DFT results

Calculations on PtPdCu6 (P4/mmm, #123) with AM05 yield a formation energy from the elements of -0.11 eV per atom.

With r²SCAN+SOC, we obtain for In2Bi (P63/mmc, #194) a formation energy from the elements of 0.03 eV per atom.

With DFT-r2SCAN, we obtain for HgCd4SeTe4 (R3m, #160) (+1.5% biaxial strain in (0001), no Poisson relaxation) (remark: without LO-TO splitting) a highest-frequency Γ mode without LO–TO splitting of 176 1/cm.

With PET-MAD-S 1.6 (machine-learned potential), we obtain for V2ZrTiN4 (Cmmm, #65) (remark: not the ground state) a bulk modulus B of 279 GPa.

With GAM, we obtain for CsLi2AsBr6 (R-3, #148) a calculated VBM–CBM gap of 3.10 eV.

Calculations on Ti4SiCN2 (Pmm2, #25) with DFT-PBEsol (remark: doubtful: the average over energy may be far from the value at the Fermi level itself, and can even change the other way) yield a density of states within about 0.2 eV of the Fermi energy of 0.466 states/eV per atom.

With DFT-PBEsol, we obtain for MgWS4 (P2/c, #13) (under biaxial strain of -1.5% in the (100) plane) a cell volume per atom of 19.8 Å³/atom.

Calculations on K4Pb2S2TeSe (Pm, #6) with DFT-PBEsol yield a directionally averaged hole effective mass (harmonic mean) of 0.699 m_0, a G_VRH of 6.85 GPa, a Young's modulus E in the Hill approximation of 17.70 GPa, a highest phonon frequency at q = 0 for the cell used in the calculation of 284.9 1/cm, an enthalpy of mixing ΔH_mix from the P21/m end members K2PbSSe and K2PbSTe of 1.818 meV/atom and a Poisson's ratio (Voigt–Reuss–Hill average) of 0.292.